Computed values

HLuOSe (010) surface [P21/m, monoclinic], 5.8 Å slab by TASK -> electron affinity 1.0 eV
CdF6Zr (001) surface [Fm-3m, cubic], 8.4 Å slab by GGA-PBEsol -> electron affinity 4.3 eV
MgCdSSe [Pmn21], (100) surface, 6.2 Å film by HSE06 hybrid DFT -> electron affinity 3.3 eV
MoSeTe3W, freestanding sheet by r2SCAN meta-GGA (remark: doubtful) -> electron affinity 3.7 eV
Pb3S3SeSn (11-20) surface [R3m, rhombohedral], 4.2 Å slab by HISS+SOC -> electron affinity 3.4 eV
BeCdTe3Zn (11-20) surface [P3m1, trigonal], 6.4 Å slab by WC -> electron affinity 3.8 eV
Cl6NbRb (11-20) surface [R-3m, rhombohedral], 14.4 Å slab by HSE06 hybrid DFT -> electron affinity 5.0 eV
α-OsP4 [P21/c], (010) surface, 18.7 Å film by MVS -> electron affinity 5.0 eV
CuLaSe3Sr (010) surface [P21/m, monoclinic], 4.1 Å slab by HISS+SOC -> electron affinity 2.8 eV
AgBr2Cs, (100) thin film, thickness ≈ 10 Å, Cu substituted for the outermost Ag by PBEsol+D3(BJ) -> electron affinity 2.6 eV
ClH2LuO2 (010) surface [P21/m, monoclinic], 6.9 Å slab by r²SCAN+D3(BJ)+SOC -> electron affinity 2.4 eV
BiF3 [Cmcm], (001) surface, 10.9 Å film by HISS+SOC -> electron affinity 3.9 eV
SnS2 [R-3m], sheet, 3 layers by HSE06+D3 -> electron affinity 4.9 eV; vs experiment: SnS2 (P-3m1): electron affinity = 4.24 eV
VNICl3 [P-1], sheet, 1 layer by HISS -> electron affinity 4.7 eV
F6FeLiRa (11-20) surface [P312, trigonal], 10.6 Å slab by GGA-PBEsol -> electron affinity 5.5 eV
ordered CdS0.2Te0.8 (010) surface [Cm, monoclinic], 4.5 Å slab by r2SCAN meta-GGA -> electron affinity 3.3 eV